DFT results

1. gas-phase dissociative electron attachment e⁻ + CF3COMe → CH3C(O)CF2 + F⁻, parent molecule: 1,1,1-trifluoroacetone: r²SCAN-D4//ωB97X-D3(BJ) (remark: not checked against measurements) thermochemical threshold energy at 0 K 1.44 eV
2. the gas-phase dissociative electron attachment e⁻ + Hf(NMe2)(OH) → Hf(NMe2) + OH⁻: B2GP-PLYP-D3(BJ)//ωB97X-D3(BJ) (remark: not checked against measurements) thermochemical threshold energy at 0 K 3.95 eV
3. electron-induced loss of a singly charged bromine cation from gas-phase CH2ClBr leaving neutral CH2Cl and 2 free electrons: r²SCAN-D4//ωB97X-D3(BJ) thermochemical threshold energy at 0 K 14.39 eV
4. reaction YBr3(g) + e⁻ → YBr2⁻(g) + Br(g): B2GP-PLYP-D3(BJ)//ωB97X-D3(BJ) (remark: not checked against measurements) thermochemical threshold energy at 0 K 2.98 eV
5. gas-phase ion-pair formation e⁻ + SiF(OMe)2 → Si(OMe)2⁺ + F⁻ + e⁻: CCSD(T)//ωB97X-D3(BJ) (remark: not checked against measurements) thermochemical threshold energy at 0 K 9.77 eV
6. the gas-phase dissociative electron attachment e⁻ + AlMe(NiPr2) → Al(NiPr2) + CH3⁻: PBE0-D3(BJ)//ωB97X-D3(BJ) (remark: not checked against measurements) thermochemical threshold energy at 0 K 1.77 eV
7. the gas-phase dissociative ionization e⁻ + SnF4 → SnF3⁺ + F + 2 e⁻: CCSD(T)//ωB97X-D3(BJ) (remark: not checked against measurements) thermochemical threshold energy at 0 K 14.77 eV
8. gas-phase dissociative ionization e⁻ + AlH(nPr) → AlH⁺ + nPr + 2 e⁻: CCSD(T)//ωB97X-D3(BJ) (remark: not checked against measurements) thermochemical threshold energy at 0 K 10.01 eV
9. Cl⁻ production by DEA to gas-phase BCl2I with BClI as the neutral fragment: B2GP-PLYP-D3(BJ)//ωB97X-D3(BJ) (remark: not checked against measurements) thermochemical threshold energy at 0 K 1.43 eV
10. the gas-phase dissociative electron attachment e⁻ + PtCl(CO)2 → Pt(CO)2 + Cl⁻: PBE0-D3(BJ)//ωB97X-D3(BJ) (remark: not checked against measurements) thermochemical threshold energy at 0 K -1.36 eV
11. Br⁻ production by DEA to gas-phase CBr3I with CBr2I as the neutral fragment: CCSD(T)//ωB97X-D3(BJ) (remark: not checked against measurements) thermochemical threshold energy at 0 K -1.04 eV
12. the gas-phase dissociative electron attachment e⁻ + SiH3(OtBu) → SiH2(OtBu)⁻ + H: PBE0-D3(BJ)//ωB97X-D3(BJ) (remark: not checked against measurements) thermochemical threshold energy at 0 K 2.56 eV
13. gas-phase dissociative ionization e⁻ + Ir(iPr-amd)(CO)2 → Ir(CO)2 + iPr-amd⁺ (rearranged) + 2 e⁻, iPr-amd: N,N'-diisopropylacetamidinato: ωB97M-V//ωB97X-D3(BJ) (remark: not checked against measurements) thermochemical threshold energy at 0 K 9.87 eV
14. AsHF⁺ formation from gas-phase AsHF2 (e⁻ + AsHF2 → AsHF⁺ + F + 2e⁻): r²SCAN-D4//ωB97X-D3(BJ) (remark: not checked against measurements) thermochemical threshold energy at 0 K 14.00 eV
15. gas-phase dissociative electron attachment e⁻ + TiCpBr → TiBr⁻ + Cp: B2GP-PLYP-D3(BJ)//ωB97X-D3(BJ) (remark: not checked against measurements) thermochemical threshold energy at 0 K 3.54 eV
16. gas-phase dissociative ionization e⁻ + In(NMe2)3 → In(NMe2)2 + NMe2⁺ + 2 e⁻: PBE0-D3(BJ)//ωB97X-D3(BJ) (remark: not checked against measurements; a ground state's spin is unsure; the ion is taken intact, though it has a lower isomer) thermochemical threshold energy at 0 K 10.82 eV